Simulation summary

[r2SCAN meta-GGA] RuCuP (Pmn21): mean ε2 over 800–2500 nm (interband only, no Drude term) = 36
[HSE06 hybrid DFT] Rb3CeHo3Se8 (R-3m, rhombohedral) (remark: 4f levels left out): theoretical band gap Eg = 1.9 eV
[r2SCAN meta-GGA] TmMgIn (P-62m, hexagonal): density of states at the Fermi energy = 0.13 per eV per atom
[r2SCAN meta-GGA] WIrZn (P4/nmm): Im ε_inter at ħω = 3 eV = 24, Im ε_inter at ħω = 5 eV = 17